| Crystal | Symmetry | Case | Functional | Remark | Result |
|---|---|---|---|---|---|
| hydrogen loss from adsorbed CH3CHCHC (CH3CHCHC* → CH3CCHC* + H*) on the Ni/Si-terminated NiSi(010) slab with bulk axes b < a < c | - | - | RPBE//rev-vdW-DF2 | not checked against measurements | reaction energy with each species adsorbed separately 0.21 eV |
| low-density a-InGaZnO4 (ρ = 5.24 g/cm³) | - | O atom (bonded to 2 In and 1 Ga; 2.95 Å from the defect) at an O vacancy holding two H (charge +2; as one H on metal and a hydroxyl; the missing O was bonded to 2 In and 2 Zn; nearest metals In at 2.0 Å, In at 2.2 Å, Zn at 2.2 Å, Zn at 2.3 Å and Ga at 3.4 Å) | HSE06 on r2SCAN geometries | such values missed their lab check; a learned potential made the glass | ¹⁷O QCC (C_Q) 5.49 MHz |
| a-SiO2 with 4.1 OH/nm² | - | reaction O-H* + (O)2Zr(C5H5)(NMe2)* → (O)3Zr(C5H5)* + HNMe2 (later ligand exchange; following O-H* + ZrCp(NMe2)3 → O-Zr(C5H5)(NMe2)2* + HNMe2 and then O-H* + O-Zr(C5H5)(NMe2)2* → (O)2Zr(C5H5)(NMe2)* + HNMe2; the grafted Zr is bonded to two O of the surface), cell cross-section 1.45 nm² parallel to the surface | RPBE//r2SCAN+rVV10 | not checked against measurements; may be largely strain; one patch of a glass that a learned potential made | energy of reaction to the separated products -0.17 eV; ΔE(ads. products), pre-desorption reaction energy 0.04 eV; desorption energy of the gaseous product -0.22 eV |
| an isolated pair of neutral Sr and Bi atoms | - | lowest electronic state found, relative to the separate atoms | scalar-relativistic LDA | not checked against measurements | interaction energy ΔE_int at 0.35 Å 10647.1 eV; interaction energy ΔE_int at 0.4 Å 7345.6 eV; interaction energy ΔE_int at 0.45 Å 5154.7 eV; interaction energy ΔE_int at 0.5 Å 3690.6 eV; interaction energy ΔE_int at 0.6 Å 2035.7 eV; interaction energy ΔE_int at 0.7 Å 1202.9 eV |
| ScAl3 | - | close-packed A-step edge (square microfacet) on the (111) face, L12 structure, unreconstructed, one layer high, from the vicinal (223) surface with terraces 11.6 Å wide, second lowest-energy edge termination in PBEsol at midway chemical potentials, whose least coordinated atom is Al with 7 neighbours, with 0.33 fewer Sc atoms per period than the crystal and its terraces would have | DFT (PBEsol) | such dipoles came out smaller than the few measured ones | dipole moment per step-edge period μ_step (positive for a work function decrease) 0.315 D |
| AuCu3-type In3Sc | Pm-3m, No. 221 | DFT-r2SCAN optimised crystal structure | PBEsol + Boltzmann transport with a constant relaxation time | the same calculation in r2SCAN missed its lab check on Hall coefficients for a constant mean free path | ordinary Hall effect (OHE) coefficient at 295 K (weak field, negative for electrons) -3.73 ×10⁻¹⁰ m³/C |
| the gas-phase reaction Ti(nPr)(NMe2)3 → Ti(NMe2)3 + nPr | - | - | a collision-limit estimate on ωB97M(2)//PBE0-D3(BJ) | not checked against measurements | upper-bound log10 k(p→∞) at 200 °C, with k in s⁻¹ -9.1; upper-bound log10 k(p→∞) at 300 °C, with k in s⁻¹ -4.0; upper-bound log10 k(p→∞) at 400 °C, with k in s⁻¹ -0.5 |
| (0001) face of bare ruthenium | - | ordered monolayer of the alkyne C8H6 (R-C≡CH → RCC* + ½ H2, R = phenyl), 3.17 × 10¹⁴ molecules/cm², 1 per cell | rev-vdW-DF2 | this kind of calculation missed its lab check; such changes were mostly too negative | Φ_coated − Φ_uncoated -1.16 eV |
| second transition state in the aqueous cleavage of the Si-N bond of Si(OH)3-NH2 (a cluster model of silicon nitride) by water | - | 1 further explicit water, in pure water, associative path; at this point: Si-N breaks | B3LYP-D4/C-PCM | - | Si(central)–N(leaving) bond length 2.515 angstrom; magnitude of the imaginary frequency ν‡ 129 cm-1 |
| Pca2₁ Hf0.5Zr0.5O2 with 6.25% Sc on cation sites, compensated by vacancies on 1.56% of O sites | - | on a (001) polar-phase template at +3% epitaxial strain, in its own energetically favored orientation, one Hf15Zr15Sc2O63 quasirandom configuration | DFT (PBEsol) | not checked against measurements | pseudocubic short-axis length 4.942 angstrom; intermediate axis length of the pseudocubic unit cell 5.185 angstrom; longest pseudocubic lattice constant 5.390 angstrom |
| Pca2₁ Hf0.5Zr0.5O2 with 6.25% Mg on cation sites, compensated by vacancies on 3.12% of O sites | - | (111) film, +2% biaxial strain, one Hf15Zr15Mg2O62 SQS | r2SCAN+rVV10 | - | mean Born effective charge on Mg atoms 2.27 e; mean Born effective charge on Hf atoms 5.17 e; mean Born effective charge on Zr atoms 5.28 e; mean Born effective charge on O atoms -2.60 e |
| the aqueous equilibrium [MoO2(OH)2(H2O)] + H3PO4 ⇌ [MoO2(H2PO4)(OH)(H2O)2] | - | ligand, in any protonation state: phosphate | ωB97M-V/SMD//B3LYP-D4 with no outer waters | not checked against measurements, and ωB97M-V/SMD's mean absolute error on binding constants is 8.1 log units | base-10 logarithm of the equilibrium constant at 25 °C 1.3; standard Gibbs free energy of reaction at 25 °C -7.4 kJ/mol |
| tetragonal ZrO2 in P42/nmc with non-compensating O vacancies at 3.12% of the O sites | - | coherent with the polar phase's (111) plane at -2% biaxial strain, in its own energetically preferred orientation, Zr32O62 simulation cell | r2SCAN+rVV10 | not checked against measurements | average high-frequency dielectric constant ε_∞ 5.55 |
| the transition state of the gas-phase reaction Al(CH3CH(CH3)O)(CH3)2 + Si(OH)(CH3)(OSiH3)2 → Al(OSi(CH3)(OSiH3)2)(CH3CH(CH3)O)(CH3) + CH4 | - | singlet path; second reactant: a molecular model of a silanol beside a methyl; surface modeled: a low-k organosilicate | ωB97X-D3(BJ) | - | magnitude of ν_imag 1217 cm-1; length of the additional Al-H bond between the two reactants 1.79 angstrom; Al-H MBO (additional reactant–reactant bond) 0.16; Hirshfeld charge of the first reactant fragment 0.04 e |
| perovskite SrHfO3 with 1 Nb for Hf and 1 N for O in 8 formula units | - | lowest arrangement found, stress-free, space group P1, pseudocubic axes a ≤ b ≤ c | DFT-LDA | not checked against measurements; includes local shifts around the defects | mean polar displacement Δ_Hf along a 0.003 angstrom; mean Hf polar displacement along the b axis 0.002 angstrom; polar displacement parallel to c averaged over hafnium sites 0.012 angstrom |
| interstitial H in amorphous In-Zn oxide (In:Zn = 1:3) | - | charge -1, as a hydroxyl whose O is bonded to Zn at 1.94 Å, Zn at 2.07 Å, In at 2.38 Å, with the next O 2.82 Å from H | DFT (r2SCAN) | a learned potential made the glass; this method's wavenumbers just missed their lab check | calculated harmonic O-H stretch frequency 3504 cm-1; O-H bond length 0.973 angstrom; net atomic charge of H from Bader analysis 0.53 e |
| CoSi2 | Fm-3m | free-standing 1.24 nm thick (100) film, 9 atomic layers, both faces Si-terminated, 300 K, current along [011] | PBEsol on rescaled r2SCAN geometries | not checked against measurements | ballistic-limit G/W (chemical potential shift Δμ = -0.2 eV) 14.0 G₀/nm; ballistic-limit G/W (chemical potential shift Δμ = -0.1 eV) 14.2 G₀/nm; ballistic-limit G/W (chemical potential shift Δμ = +0.1 eV) 12.5 G₀/nm; ballistic-limit G/W (chemical potential shift Δμ = +0.2 eV) 11.7 G₀/nm |
| Lu-doped rocksalt Al0.75Sc0.25N with 2.08% of the cation sites substituted | - | fully relaxed, single Al35Sc12LuN48 SQS | DFT-LDA | the same calculation in r2SCAN+rVV10 missed its lab check | E − E_wz 57.1 meV per formula unit |
| S–Au pair (neutral atoms, isolated) | - | lowest state found, head-on (180° c.m. scattering), c.m. energies | scalar-relativistic Hartree-Fock | not checked against measurements | closest-approach distance at 1000 eV 0.599 angstrom; closest-approach distance at 3000 eV 0.4207 angstrom |
| Ir | Fm-3m, No. 225 | lithium at a substitutional site (LiIr) | DFT (r2SCAN) | - | Ω_rel (supercell size: 216 sites) -2.8 Å^3; minimum interatomic distance between the defect atom and Ir 2.70 angstrom; Bader charge of the Li defect atom 0.85 e |
| bare (100) face of TiN | - | Ti atom (bonded to 4 Cl, and to N of the surface) of intact adsorbed TiCl4, θ = 0.86 nm⁻² | r2SCAN ΔSCF on r2SCAN+rVV10 geometries | not checked against measurements; less sure for a transition metal in a compound | E_B(Ti 2p3/2) + Φ(adsorbate-free surface) − E_B(Ti 2p3/2 of Ti bonded to 4 Cl in gas-phase TiCl4) -7.41 eV; initial-state component of the Ti 2p3/2 XPS chemical shift with respect to Ti coordinated by 4 Cl in gaseous TiCl4, after addition of the adsorbate-free substrate's work function -3.48 eV; relaxation contribution to the Ti 2p3/2 chemical shift relative to Ti bonded to 4 Cl in the free TiCl4 molecule, after addition of the adsorbate-free substrate's work function -3.93 eV |
| H/Si(111) (H-capped everywhere but the reacting site) | - | band of the bend of SiH bonded to three Si (2 modes per cell) at the reacting site after the step GeH4(g) → GeH3* + H* (at two neighbouring top atoms (bare Si and bare Si)), cell covering 1.2 square nanometres | r2SCAN+rVV10 | the product may have lower forms | mean harmonic wavenumber weighted by IR intensity 629 cm-1; harmonic wavenumber after deuteration (H → D) 469 cm-1 |
| an isolated pair of neutral Zn atoms | - | lowest electronic state found, classical scattering by the repulsive part of the potential, by centre-of-mass energy | scalar-relativistic CCSD(T) | not checked against measurements | transport cross section at 100 eV 3.63 Å² |
| Si3H8* decomposition to SiH3SiHSiH3* + H* on the Si termination of C49-TiSi2(021) in the a < c < b cell setting | - | - | harmonic transition-state theory on r2SCAN+rVV10//rev-vdW-DF2 | the same calculation in rev-vdW-DF2 missed its lab check on barriers; an adsorbate has partly split; further bonds break past the saddle | 200 °C forward rate constant, log10(k/s⁻¹) 12.4; 300 °C forward rate constant, log10(k/s⁻¹) 12.4; 400 °C forward rate constant, log10(k/s⁻¹) 12.3 |
| an antiparallel bilayer of SnS2 on H-MoTe2 with its upper layer shifted 1/6 of the cell's long diagonal from AbA AcB stacking | - | sites lettered from the bottom, anions in capitals, strained to a common lattice, AbA BaC is at 1/3 | r2SCAN+rVV10 | not checked against measurements | stacking energy relative to AbA BaC 55.03 meV per unit cell; distance from the top atomic plane of the lower layer to the bottom atomic plane of the upper layer 3.696 angstrom; electrostatic potential offset between vacuum plateaus (top minus bottom) -36.0 mV |
| a free-standing (10-10) film of 6 cation layers cut from wurtzite (P63mc) ZnO | - | 2×1 cell, with 1 × (O replaced by 2 F) on each face per 34 Å² cell | LDA on r2SCAN+rVV10 geometries | not checked against measurements | surface energy σ (mean of both faces, relative to the crystal and free HF and H2O at 0 K) 0.45 J m⁻²; energy relative to the bulk wurtzite (P63mc) phase and free HF and H2O at 0 K 77.9 meV per cation; energy of the exchange reaction between the bare film and HF, evolving H2O, per O replaced by 2 F (negative if exothermic) -1.443 eV; absolute value of the vacuum-level discontinuity across the film 0.01 eV |
| gaseous ZnCl(OPh) | - | name: chloro(phenoxo)zinc | ωB97M-V//ωB97X-D3(BJ) | - | cation relaxation energy (E_relaxed − E_neutral geometry) -0.29 eV; anion energy change on optimisation from the neutral molecule's geometry -1.07 eV |
| pseudomorphic Re on Mo(110) | - | - | r2SCAN+rVV10 | - | lower principal misfit strain (positive if stretched) (against its own hcp (0001)) -6.7 %; higher principal misfit strain (positive if stretched) (against its own hcp (0001)) 14.2 %; biaxial misfit strain relative to bcc (110) at equal atomic volume (tensile positive) 2.1 % |
| Cu(100) with a top layer of composition Cu0.75Ti0.25 | - | - | DFT (PBEsol) | the added element's arrangement is assumed | d-band centre of top-layer Cu with respect to E_F -2.67 eV; d-band centre of top-layer Ti with respect to E_F 0.42 eV |
| SiH3SiHSiH3(ads) → SiH3SiH(ads) + SiH3(ads) on Mo3Si(110) with Si termination | - | - | r2SCAN+rVV10//rev-vdW-DF2 | the same calculation in rev-vdW-DF2 missed its lab check; an adsorbate has partly split | activation energy (E_a) relative to the adsorbed reactant state 0.40 eV |
| amorphous In-Ga oxide (In:Ga = 1:5) | - | Ga atom (neighbours O at 1.88, 1.94, 1.95 and 2.31 Å; nearest metal In at 2.93 Å; 1.95 Å from the defect) with the most spin in its sphere at an O vacancy holding one H (charge 0; as H on metal; the missing O was bonded to 1 In and 2 Ga; nearest metals Ga at 1.9 Å, In at 2.1 Å, Ga at 2.1 Å, Ga at 3.1 Å and Ga at 3.6 Å) | LAK on r2SCAN geometries | a learned potential made the glass; this form is never the stable one in HSE06 | s-orbital spin population in the atom's PAW sphere 0.118 electrons; p-orbital spin population in the atom's PAW sphere 0.089 electrons; d component of the site-projected spin magnetisation (PAW sphere) 0.007 electrons |
| In-Ga-Zn oxide (amorphous, 2:2:1 metal atomic ratio) | - | O atom (bonded to 2 In and 1 Ga; 2.77 Å from the defect) at interstitial H (charge -1; as H on metal; nearest metals Zn at 1.7 Å, Ga at 1.7 Å, Ga at 3.1 Å, Ga at 3.4 Å and Zn at 3.5 Å) | DFT (r2SCAN) | not checked against measurements; a learned potential made the glass; usually not the lowest form at this charge; without the cell's charged background, about 0.2 eV higher per unit of positive charge; with the core hole its sign may differ | initial-state contribution to the O 1s binding energy shift from the average over O atoms in the defect-free film -0.30 eV; initial-state O 1s core-level shift (CLS) from the same atom's binding energy in the pristine structure 0.02 eV |